DFT results

| compound | space group | theory | result |
|---|---|---|---|
| RhGe4 | P3_121, no. 152 | r²SCAN | field gradient Vzz (Rh) 1.87 ×10²¹ V/m²; field gradient's asymmetry (Rh) 0.83 |
| Ba2ZnAs2 | Cmc2_1, no. 36 | r2SCAN+rVV10 | field gradient Vzz (Zn) 10.8 ×10²¹ V/m²; field gradient's asymmetry (Zn) 0.07; quadrupole coupling size (Zn) 31.9 MHz; highest NQR line (Zn) 9.55 MHz |
| LaPS | Pnma | r²SCAN | field gradient Vzz (P) -11.4 ×10²¹ V/m²; field gradient's asymmetry (P) 0.66 |
| WMo3Se4S4 | P-6m2, no. 187 | r2SCAN+rVV10 | field gradient Vzz (W) -15.1 ×10²¹ V/m²; field gradient's asymmetry (W) 0.00 |